Computed values

| Formula | Symmetry | Case | Theory | Remark | Result |
|---|---|---|---|---|---|
| α-Al2O3 | R-3c | C incorporated on the O sublattice paired with C incorporated on the Al sublattice, lowest-energy configuration for each charge state | DFT-HSE06 | not checked against measurements | lowest principal value of the elastic dipole tensor for q = -3, E_F = E_VBM (positive = expansive) 5.5 eV; middle of the three eigenvalues of the elastic dipole P, charge state q = -3, Fermi level pinned at the VBM, P > 0 for expansion 29.0 eV; largest principal value of the elastic dipole tensor in charge state -3 with the Fermi level at the VBM (positive for lattice expansion) 41.3 eV |
| interstitial oxygen near the interface between amorphous HfO2 and the underlying amorphous SiO2 | - | in a-HfO2, 2.1 Å from interface 2, bonded to 1 Hf + 1 Si for q = 0 and 2 Hf + 1 Si for q = -2 | DFT-HSE06 | one site in one model; its depth differs with its charge; this method missed its lab check | isotropic 17O hyperfine splitting constant of the atom bearing the most spin density, in the -1 charge state -55.2 MHz |
| amorphous ternary oxide containing indium and gallium in a mole ratio of 1 to 5 | - | Ga atom (neighbours O at 1.85, 1.89 and 1.93 Å; H at 1.55 Å; nearest metal Ga at 3.06 Å; 1.55 Å from the defect) at interstitial H (charge -1; as H on metal; nearest metals Ga at 1.6 Å, Ga at 2.9 Å, In at 3.4 Å, In at 3.4 Å and Ga at 3.5 Å) | LAK ΔSCF on r2SCAN geometries | not checked against measurements; a learned potential made the glass; usually not the lowest form at this charge; without the cell's charged background, about 0.2 eV higher per unit of positive charge | Ga 2p binding energy relative to the average for gallium in the defect-free film -0.27 eV |
| Pca2₁ Hf0.5Zr0.5O2 with Sc on 9.38% and V on 9.38% of the cation sites | - | fully relaxed Hf13Zr13Sc3V3O64 supercell, one special quasi-random structure | r2SCAN+rVV10 | - | mean Born effective charge on Sc atoms 4.08 e; mean Born effective charge on Hf atoms 5.31 e; mean Born effective charge on Zr atoms 5.38 e; mean Born effective charge on V atoms 5.59 e; mean Born effective charge on O atoms -2.62 e |
| the gas-phase protolysis WO(NH2)2Cl2 + NH3 → WO(NH2)3Cl + HCl | - | - | transition-state theory with Eckart tunneling on ωB97M-V//ωB97X-D3(BJ) | this method missed its lab check on rates | log₁₀ of the second-order rate constant (cm³ molecule⁻¹ s⁻¹) in the infinite-pressure limit at 100 °C -18.8; log₁₀ of the second-order rate constant (cm³ molecule⁻¹ s⁻¹) in the infinite-pressure limit at 200 °C -17.7; log₁₀ of the second-order rate constant (cm³ molecule⁻¹ s⁻¹) in the infinite-pressure limit at 300 °C -16.9; log₁₀ of the second-order rate constant (cm³ molecule⁻¹ s⁻¹) in the infinite-pressure limit at 400 °C -16.4 |
| sinoite (Si2N2O) | - | vacant O site paired with a N-on-O antisite, lowest-energy configuration for each charge state | DFT-HSE06 | not checked against measurements | lowest principal value of the elastic dipole tensor for q = -1, E_F = E_VBM (positive = expansive) -8.8 eV; middle of the three eigenvalues of the elastic dipole P, charge state q = -1, Fermi level pinned at the VBM, P > 0 for expansion -5.4 eV; largest principal value of the elastic dipole tensor in charge state -1 with the Fermi level at the VBM (positive for lattice expansion) -0.7 eV |
| amorphous In-Ga-Zn-O (In:Ga:Zn = 3:1:1) | - | In atom (bonded to 4 O; to 5 O without the defect; 2.25 Å from the defect) at an O vacancy with one H 2.7 Å away (charge -1; as H on metal; the missing O was bonded to 4 In; the metals nearest to the vacant site are In at 1.9 Å, In at 2.3 Å, In at 2.6 Å, In at 2.7 Å and In at 2.8 Å) | DFT-r2SCAN | such values missed their lab check, which had only other elements; a learned potential made the glass; it may ionize in a larger cell; metals trap two of the electrons, and in HSE06 such forms are almost never as stable as charge +1 | ¹¹⁵In NQCC (C_Q) -356 MHz; quadrupolar asymmetry 0.44 |
| reaction Rh(C2H4)2(acac)* + O* → Rh(CH3C(O)CHC(CH2)O)(C2H4)2* + OH* on Rh(100) | - | acac: acetylacetonate | harmonic transition-state theory on r2SCAN+rVV10//rev-vdW-DF2 | the same calculation in rev-vdW-DF2 missed its lab check on barriers | log10(k_f/s⁻¹) at 200 °C, per site at unit coverages 3.2; log10(k_f/s⁻¹) at 300 °C, per site at unit coverages 4.8; log10(k_f/s⁻¹) at 400 °C, per site at unit coverages 5.9; 300 °C reverse rate constant per site at unit coverages, log10(k/s⁻¹) -1.4 |
| zinc-blende GaP | F-43m | vacant Ga site paired with N incorporated on the P sublattice, charge -2, spin 1/2, about C1 symmetry, nucleus: P with 4 Ga at 2.36 to 2.41 Å, 3.96 Å from the atom with the most spin | DFT-HSE06 | the isotropic part lacks core polarization | isotropic ³¹P hyperfine coupling constant 39.1 MHz; axial hyperfine parameter b of phosphorus-31 (with A∥ = a + 2b) 15.8 MHz |
| bixbyite In2O3 | Ia-3 | Br on O's site, charge +2, spin 1/2, about C1 symmetry, nucleus: In with 6 O at 2.13 to 2.28 Å, 2.28 Å from the atom with the most spin | r2SCAN on HSE06 geometries | - | indium-115 quadrupole coupling constant eQV_zz/h 168 MHz; local spin population from Voronoi analysis -0.005 electrons |
| Ge-H bond oxidation by H2O2 with HCl in aqueous solution, GeH2(GeH3)-H cluster model of germanium | - | +3 explicit H2O, [preassociated etchant] = 1 M, one-step oxidation | PBE0-D3(BJ)/SMD//B3LYP-D4 | this method missed its lab check; the change with temperature is unreliable; B3LYP-D4 and ωB97M-V disagree, so the saddle may be misplaced; ωB97M-V's barriers for Ge and SiGe are far above those from measured etch rates | log10 of the Eyring rate constant per bond (s⁻¹) at 80 °C and 1 M preassociated etchant -4.1 |
| a-Ga2O3 | - | O atom (bonded to 3 Ga; 2.86 Å from the defect) at an O vacancy (charge 0; the missing O was bonded to 3 Ga; nearest metals Ga at 1.7 Å, Ga at 1.7 Å, Ga at 2.1 Å, Ga at 3.1 Å and Ga at 3.2 Å) | LAK on r2SCAN geometries | such values missed their lab check; a learned potential made the glass | C_Q(¹⁷O) 5.36 MHz |
| RhCl(CO)2 + SiHCl3 → RhH(SiCl3)Cl(CO)2 (gas phase, oxidative addition) | - | - | collision-limit rate theory on PBE0-D3(BJ)//ωB97X-D3(BJ) | the same calculation in ωB97M-V missed its lab check on rates; no saddle was found, and the real rate may be far lower; may be far slower at low pressure | log10 of the upper-bound bimolecular rate constant in cm³/(molecule·s) at 100 °C (high-pressure limit) -9.6; log10 of the upper-bound bimolecular rate constant in cm³/(molecule·s) at 200 °C (high-pressure limit) -9.6; log10 of the upper-bound bimolecular rate constant in cm³/(molecule·s) at 300 °C (high-pressure limit) -9.5; log10 of the upper-bound bimolecular rate constant in cm³/(molecule·s) at 400 °C (high-pressure limit) -9.5 |
| gas-phase dissociative ionization e⁻ + SbCl2(NHtBu) → SbCl(NHtBu) + Cl⁺ + 2 e⁻ | - | - | B2GP-PLYP-D3(BJ)//ωB97X-D3(BJ) | not checked against measurements | thermodynamic threshold energy at 0 K 16.35 eV |
| clean β-Si3N4(10-10) surface | - | surface N atom (bonded to 2 Si, and to Ga of the adsorbate; level with the adsorbate-free surface's top heavy atom; one of 2 alike) beside reacted GaMe3 (split into CH3Ga (on N) and 2 × CH3 (on Si)), adsorbate coverage of 0.76 per nm² | r2SCAN ΔSCF on r2SCAN+rVV10 geometries | its lab check passed, but had no case like this; other products may be lower | N 1s binding energy (referenced to the vacuum level of the adsorbate-free surface, calibrated to one measured line) 402.67 eV; N 1s BE shift from the substrate signal -0.84 eV; N 1s initial-state shift vs. the substrate line -0.76 eV; final-state component of the N 1s CLS (referenced to the substrate line) -0.08 eV |
| Si-terminated IrSi(011) surface with one Si atom at 4.5 Å depth replaced by Pd | - | cell edges b₀ < a₀ < c₀ | rev-vdW-DF2 | this method missed its lab check on pure metals; a whole plane shifted sideways, so it may depend on the slab's size | Pd_Si defect formation energy with chemical potentials from solid Pd and solid Si 3.02 eV |
| a shorted capacitor of tetragonal (P4mm) PbTiO3 (001) between SrO-ended SrRuO3(001) electrodes | - | 17 cation planes thick, ending in TiO2, cubic perovskite SrRuO3 strained to fit the film, abrupt single-domain model, with Nb in place of all the outermost cations at its top interface, polarized away from the top interface | r2SCAN+rVV10 | the same calculation in HSE06 missed its lab check; sensitive to the k-mesh; carriers spilled into the film in r2SCAN+rVV10, so barriers and fields reflect a pinned band edge, not the interface; electrons in the film probably pin an interface's barrier | electron barrier height for polarization directed away from the interface 0.24 eV; Φ_n (P pointing toward the interface) -0.29 eV; p-type SBH (polarization away from the interface) 1.76 eV; Φ_p (P pointing toward the interface) 2.29 eV |
| combined attack of H3PO4 and H3O⁺ on a Si(OSiH3)3-OH cluster representing SiO2 with Si–O bond rupture in aqueous medium | - | associative route in 1 M pre-associated etchant with 3 extra explicit solvent waters | LC-ωPBE-D3(BJ)/SMD//B3LYP-D4 | this method missed its lab check; in ωB97M-V/SMD it lies below a neighboring minimum, so is no barrier from that side | relative free energy of TS2 at 25 °C (Si-O cleavage, separated reactants taken as zero) 55.5 kJ/mol |
| amorphous ternary oxide containing indium and gallium in a mole ratio of 3 to 1 | - | O atom (bonded to 2 In and 1 Ga; to 3 In and 1 Ga without the defect; 3.33 Å from the defect) at interstitial H (charge -1; as a hydroxyl; nearest metals In at 2.3 Å, In at 2.4 Å, In at 2.7 Å, In at 2.9 Å and In at 2.9 Å) | LAK on r2SCAN geometries | such values missed their lab check; a learned potential made the glass; metals trap two of the electrons, and in HSE06 such forms are almost never as stable as charge +1 | C_Q(¹⁷O) 2.98 MHz |
| gas-phase ion-pair formation e⁻ + Zr(OMe)3(OSiMe3) → Zr(OMe)2(OSiMe3)⁺ (rearranged) + OCH3⁻ + e⁻ | - | - | PBE0-D3(BJ)//ωB97X-D3(BJ) | not checked against measurements | thermodynamic threshold energy at 0 K 8.94 eV |
| cleavage of SiHCl3* into SiHCl2* + Cl* on a tetragonal WSi2(112) slab terminated by Si and pre-covered by 4.8 CH3 per nm² | - | lateral cell area: 1.24 nm² | harmonic transition-state theory on RPBE//rev-vdW-DF2 | the barrier may be too high, as the path starts above the reactants' lowest state; the layer rearranges into a higher form than its reference, and a lower one may exist | decadic logarithm of the reactive sticking coefficient at 300 °C in the absence of blocking by the layer -29.2 |
| gaseous MgCpCl | - | name: chloro(cyclopentadienyl)magnesium | r2SCAN-D4//ωB97X-D3(BJ) | not checked against measurements | ionization energy without geometry relaxation 9.04 eV; adiabatic ionization energy (AIE) 8.72 eV; electron affinity (adiabatic) 0.39 eV; vertical detachment energy of the anion 1.22 eV |
| amorphous In-Ga-Zn-O (In:Ga:Zn = 4:1:1) | - | O atom (bonded to 2 In and 1 Ga; 3.98 Å from the defect) at an O vacancy with one H 3.5 Å away (charge -1; as H on metal; the missing O was bonded to 2 In and 1 Ga; the metals nearest to the vacant site are In at 1.7 Å, In at 1.8 Å, In at 2.1 Å, In at 3.0 Å and In at 3.6 Å) | HSE06 on r2SCAN geometries | such values missed their lab check; a learned potential made the glass; it may ionize in a larger cell; metals trap two of the electrons, and in HSE06 such forms are almost never as stable as charge +1 | C_Q(¹⁷O) 5.20 MHz |
| the transition state of the gas-phase protolysis MoCl3F2 + HF → MoCl2F3 + HCl | - | doublet path | ωB97X-D3(BJ) | - | bond-forming H···Cl distance 1.46 Å; Mayer bond order of the developing hydrogen–chlorine bond 0.61 |
| the reaction Ru(Me-amd)2(CO)2* → Ru(CH3NC(CH3)NCH2)(Me-amd)(CO)2* + H* on Al-terminated RuAl(100) precovered with 14.9 Al per nm² | - | 1.61 nm² cell, Me-amd: N,N'-dimethylacetamidinate | optB88-vdW//rev-vdW-DF2 | the same calculation in rev-vdW-DF2 missed its lab check on clean surfaces' barriers; the surface itself rearranges; the layer is metastable; it binds differently on the clean surface | change in apparent activation energy relative to the clean surface, both measured from the gas phase -0.26 eV |
| Si3N4 on the polar faces of Al0.25Ga0.75N | - | Si atom (bonded to 3 N at 1.74 to 1.82 Å and 1 Si at 2.44 Å; 1.8 Å from the defect's centre; 4.6 Å into the amorphous Si3N4 from the interface at the metal face (0001) of Al0.25Ga0.75N) at an N vacancy (charge +1; 5.3 Å into the amorphous Si3N4 from the interface at the N face (000-1) of Al0.25Ga0.75N) in a stack | r2SCAN ΔSCF on HSE06 geometries | atoms' shifts narrowly missed their lab check; one small model of the interface; includes a wider rearrangement of the stack; the frozen core made Si's shifts 12% too large in test molecules | core-level shift (CLS) of Si 2p from its mean binding energy inside the pristine (defect-free) amorphous Si3N4 -0.77 eV |
| TS1 for aqueous H2O2 oxidation of the Ga-As bond in the GaAs cluster Ga(OH)2(H2O)-AsH2 | - | 1 further explicit water, etchant at 1 mol/L, multistep oxidation; at this point: Ga-O forms and Ga-O breaks | B3LYP-D4/C-PCM | - | Ga-As bond distance (bond to the leaving group) 2.413 Å; imag. freq. (abs. value) 88 1/cm; d(Ga–O) of the forming bond 2.189 Å; attack angle relative to the bond to the leaving group 104 deg |
| SrZrO3 perovskite with 2 Y on Zr sites and 1 oxygen vacancy per 8 f.u. | - | lowest-energy configuration found, zero stress, space group Pm, pseudocubic axes with a ≤ b ≤ c | r2SCAN+rVV10 | not checked against measurements | unit-cell edge length a 4.111 Å; lattice parameter b 4.140 Å; unit cell parameter c 4.150 Å; V_f.u. 70.61 Å3; avg. ∠M–X–M (X = anion linking MX₆ octahedra) 153.8 deg; maximum lattice angle deviation from 90° 0.6 deg |
| (100)-oriented Si0.5Ge0.5 with every surface dimer passivated as Si–OH and Ge–H, on alternate sides of the dimer row | - | etch step (*GeH)(*Si)2Si(OH) + HF(g) + H2O(g) → (*GeH)(*Si)SiF(OH) + *SiH + H2O(g) (HF breaking the Si-Si back bond, with H2O as the proton's relay), reactant geometry at Si: r(Si–O) = 1.66, r(Si–Si) = 2.35 and 2.36, r(Si–Ge) = 2.47 Å, scissile bond 2.35 Å, A_cell = 1.22 nm² | transition-state theory on r2SCAN+rVV10 | this method missed its lab check on barriers; one random arrangement of the alloy; other bonds change too | log10 k (k in s⁻¹, reaction from the adsorbed state, 25 °C) -10.4; log10 k (k in s⁻¹, reaction from the adsorbed state, 250 °C) -0.2; log10 k (k in s⁻¹, reaction from the adsorbed state, 600 °C) 5.2 |
| N replacing O, plus added H, near the interface of an amorphous SiO2 layer on amorphous InGaZnO4 | - | depth in a-InGaZnO4 = 1.1 Å, relative to interface 2 | DFT-r2SCAN | one site in one model; not checked against measurements | detachment energy of hydrogen as a free atom, with the charge state staying at 0 4.67 eV; energy released on binding a free H atom, with the Fermi level at the valence-band maximum of amorphous InGaZnO4 4.67 eV; H binding energy with E_F at midgap of a-InGaZnO4 (free-atom reference, positive = bound) 4.40 eV; binding energy E_b referenced to an isolated H atom, positive for a bound state, for the Fermi level at the conduction band minimum of amorphous InGaZnO4 3.65 eV |
| HBr adsorbed on bare Ni(100) | - | coverage 1.04 per nm², reacted: split into Br (on Ni) and H (on Ni), 1 Br-H bond opened | RPBE | the same calculation in r2SCAN+rVV10 missed its lab check; other products may be lower | E_ads for reactive adsorption from the gas phase (negative if exothermic) -1.80 eV |
| O diffusion along the coherent interface of W(001) with TiN(001) | - | periodic interface cell with 1:1 surface cells, 0° between the lattices, TiN strain 5.9% × 5.9% | DFT-PBEsol | the same calculation in r2SCAN missed its lab check; an idealized interface | energy penalty for substitutional occupancy by O relative to its most stable state there 1.45 eV; interstitial oxygen energy relative to the most stable oxygen state there 0.00 eV |